DFT results

α-CrSr₂O₄
functional: DFT-LDA
net moment: 0.27 μB per atom

Pd6CoAl2 (Fmmm)
functional: r²SCAN
remark: doubtful: the cells may be in different spin or electronic states, so their differences needn't come from the stated change
net moment: 0.28 μB per atom

Al₄Ni₂CoIr (Amm2)
functional: r²SCAN
net moment: 0.12 μB per atom

TiInF6 (R-3)
functional: WC
net moment: 0.12 μB per atom

VK₂Cl₃F (Immm), ferromagnetic order
functional: HSE12s
net moment: 0.43 μB per atom

Co4InNi (P-6m2)
functional: HSE
net moment: 1.57 μB per atom

PuSbTe (P4/nmm)
functional: GGA-PBEsol
net moment: 1.63 μB per atom

FePdCo (Imm2)
functional: GGA-PBEsol
net moment: 1.58 μB per atom

gamma′-trinickel aluminide (Pm-3m), +2% (001) biaxial strain
functional: OFR2
net moment: 0.19 μB per atom
experimental value: unstrained Ni3Al (Pm-3m): saturation moment per atom 0.0563 μB (magnetization measurement)

manganese monoboride (I4₁/amd), at 10 gigapascals
functional: GGA-PBEsol
net moment: 0.67 μB per atom
experimental value: MnB (FeB type, Pnma) at ambient pressure: saturation moment per atom 0.915 μB

MnCo4Al2Ga (Pmmm)
functional: r2SCAN+rVV10
remark: doubtful
net moment: 0.60 μB per atom

Co₄WHf₅ (P4/mmm)
functional: r²SCAN
net moment: 0.34 μB per atom